DFT results

GaAs, substitutional F on the As site (FAs), charge +1, spin 1/2, about Cs symmetry, nucleus: As with 4 Ga at 2.45 Å, 6.19 Å from the atom with the most spin, mean of 2 alike by HSE (remark: this charge is never the stable one; the isotropic part lacks core polarization; in a test radical the isotropic part was over 25% off the all-electron value) → Fermi contact hyperfine constant of ⁷⁵As 42.1 MHz, ⁷⁵As anisotropic HFCC (A∥ − A_iso)/2 5.73 MHz
α-quartz SiO2 in P3221, #154, complex formed by substitutional As on the Si site and F in an interstitial position (As_Si–F_i), charge +1, spin 1/2, about C1 symmetry, nucleus: As with 4 O at 1.68 to 1.69 Å, part of the defect, 2.35 Å from the atom with the most spin by DD-PBE0 on HSE06 geometries (remark: the isotropic part lacks core polarization) → Fermi contact hyperfine constant of ⁷⁵As -11.9 MHz, ⁷⁵As anisotropic HFCC (A∥ − A_iso)/2 -1.09 MHz